formula & symmetry & system & theory & remark & relative decrease in lattice thermal conductivity κ_L at 300 K [%] & defect-induced thermal resistivity at 300 K [m K/kW] \\
\hline
4H-SiC & P63mc & Al on C's site, 4H polytype, hexagonal (h) C site, charge +1, 2 unpaired electrons, no free-carrier scattering, 1e20 defects/cm³, averaged over directions & HSE06 (partly with r2SCAN force constants) + T-matrix and Boltzmann transport & the same calculation in r2SCAN missed its lab check on dopants that give free carriers; the defect's scattering is probably a little low; leaves out scattering by the defect's spin or reorientation; from a small supercell, whose images affect the defect strongly & 64 & 3.8 \\
diamond (C) & - & interstitial manganese atom, charge +1, no free-carrier scattering, 1e20 defects/cm³ & HSE06 (partly with r2SCAN force constants) + T-matrix and Boltzmann transport & the same calculation in r2SCAN missed its lab check on dopants that give free carriers; from a small supercell, whose images affect the defect strongly & 86 & 2.4 \\
ZnInGaO4 & R3m & P on Zn's site, ordered model, charge +3, no free-carrier scattering, 1e20 defects/cm³, averaged over directions & r2SCAN + T-matrix and Boltzmann transport & this method missed its lab check on dopants that give free carriers; the defect's scattering is probably a little low; the real, disordered material conducts heat much less well; probably a little high, from the phonon mesh & 33 & 20 \\
zinc-blende AlP & F-43m & Ge on P's site, charge -1, no free-carrier scattering, 1e20 defects/cm³ & HSE06 (partly with r2SCAN force constants) + T-matrix and Boltzmann transport & the same calculation in r2SCAN missed its lab check on dopants that give free carriers; the defect's scattering is probably a little low & 45 & 7.8 \\